First-principles data

compound, space group, case, theory, remark, formation energy E_f [eV]
C3Ge3Si5Sn, #25, "point defect Sn_Si[0] (site 4 of 5), 48-atom simulation cell, with respect to the elemental phases", PBEsol, -, 0.65
CNTa2, #36, "point defect C_N[0], 32-atom simulation cell, with respect to the elemental phases", PET-OMat-S (machine-learned potential), -, 2.23
CaCu2GaGe, #44, "point defect V_Ge[0], 25-atom simulation cell, with respect to the elemental phases", HSE06, doubtful: it includes the strain energy of another functional's geometry, 1.39
CdGeIn2O6, #146, "point defect V_Cd[0], 40-atom simulation cell, with respect to the elemental phases", PBEsol, -, 4.84
HfLaN3Nb, #11, "point defect Hf_Nb[0], 24-atom simulation cell, with respect to the elemental phases", r2SCAN+SOC, doubtful: it includes the strain energy of another functional's geometry, -0.75
Zr2VAl3, R-3m, "neutral Zr-on-V antisite, 24-atom cell, from the pure elements", PBEsol, -, 0.36
Hf2YZn6, #191, "point defect Zn_Hf[0], 27-atom simulation cell, with respect to the elemental phases", PBEsol, -, 1.31
Ca3Cu4, #148, "point defect N_i[0], copper-rich, 28 atoms/cell", MS-PBEl, doubtful: it includes the strain energy of another functional's geometry, -0.10